First-principles data

SiCl2F2* on Si-terminated Mo3Si(110) / rev-vdW-DF2 (remark: this method missed its lab check on binding energies) / Gibbs adsorption energy within the harmonic approximation at 200 °C and 10 Pa: 0.86 eV / Gibbs adsorption energy within the harmonic approximation at 300 °C and 10 Pa: 1.09 eV / Gibbs adsorption energy within the harmonic approximation at 400 °C and 10 Pa: 1.32 eV
pristine MgO(100), recoil ejection of Mg from the surface, magnesium at a depth of 0.04 Å from the slab's highest atom, attached through 5 Mg–O bonds, recoiling perpendicularly outward, 0 K, 1.41 nm² cell / r²SCAN molecular dynamics (remark: not checked against measurements; from the kinematics of one elastic head-on hit from behind, so not a sputtering threshold) / E_min for He ions to deliver the threshold recoil: 25.3 eV / E_min for Ne ions to deliver the threshold recoil: 12.4 eV / E_min for Ar ions to deliver the threshold recoil: 13.1 eV / E_min for Kr ions to deliver the threshold recoil: 17.7 eV / E_min for Xe ions to deliver the threshold recoil: 23.3 eV / critical electron-beam energy for recoil ejection: 122 keV
CaSi2 [R-3m] / RPBE (remark: not checked against measurements) / Schottky formation energy per f.u. (isolated vacancies): 2.44 eV / antisite defect pair formation energy in the dilute limit, without binding energy: 5.31 eV / Ca Frenkel defect formation energy per pair, non-interacting limit: 4.54 eV / Si Frenkel defect formation energy per pair, non-interacting limit: 2.85 eV
2H-MoS2 [P63/mmc], Li on Mo's site / r²SCAN+rVV10 with HSE06 band edges (remark: a charge may not be stable; a lower state may be missing; an unsure finite-size correction) / trap level E_t − E_v (2−/3−): 1.44 eV / trap depth E_c − E_t (2−/3−): 0.03 eV
near-interface Si dangling bond with three Si back-bonds at SiO2/Si(001) in model 3, 0.8 Å into the Si from interface 2, total charge +1, reaction: Si-H + H in a bond of the channel → bare Si + H2 / DFT (r2SCAN) (remark: one path at one site in one model; the H2 is bound to the site; the same calculation in HSE06 missed its lab check) / activation energy of the reverse reaction: 0.32 eV
surface obtained by adding 5.6 Cl atoms per nm² to the bare (100) face of TiN, recoil ejection of Cl from the surface, PKA: outermost Cl with 1 Cl–Ti bond to the surface, direction: outward normal, cell: 0.71 nm², temperature: 0 K / r²SCAN molecular dynamics (remark: not checked against measurements; the fragment may still share charge with the slab where its flight was stopped; from the kinematics of one elastic head-on hit from behind, so not a sputtering threshold) / E_min for He ions to deliver the threshold recoil: 11.6 eV / E_min for Ne ions to deliver the threshold recoil: 4.56 eV / E_min for Ar ions to deliver the threshold recoil: 4.24 eV / E_min for Kr ions to deliver the threshold recoil: 5.05 eV / E_min for Xe ions to deliver the threshold recoil: 6.30 eV / critical electron-beam energy for recoil ejection: 64.2 keV
Si28B6P4O75 glass (a borophosphosilicate with Si, B and P in the atomic proportions 14:3:2), reaction P-O + NH3 → P-NH2 + H-O of one molecule with one P-O bond, single typical bond, r = 1.56 Å, nearest neighbors 4 O for the attacked P and 1 P + 1 Si for the leaving O, θ = 151° at that O, molecule alongside but not yet reacted / r²SCAN+rVV10 (remark: the glass is a bond-switching model) / net Bader charge of the phosphorus atom under attack: 3.76 e / Bader effective charge of the departing O atom: -1.60 e / Bader charge of the molecule-derived N: -1.19 e / transferred-H Bader charge: 0.39 e
amorphous In-Ga-Zn-O (In:Ga:Zn = 1:1:2), O vacancy holding one H (charge 0; as H on metal; the missing O was bonded to 2 Ga and 1 Zn; nearest metals In at 1.9 Å, Zn at 2.2 Å, Ga at 2.7 Å, In at 3.0 Å and Ga at 3.1 Å) / LAK on r²SCAN geometries (remark: not checked against measurements; a learned potential made the glass; it may ionize in a larger cell; this form is never the stable one in HSE06) / standard deviation of the complete electron paramagnetic resonance line shape from hyperfine coupling to indium, gallium and hydrogen nuclei: 427.5 mT / standard deviation of the complete electron paramagnetic resonance line shape from hyperfine coupling to all indium, gallium and hydrogen nuclei but the single largest contributor: 8.0 mT / spin PR (fraction of the ~160-atom supercell): 0.040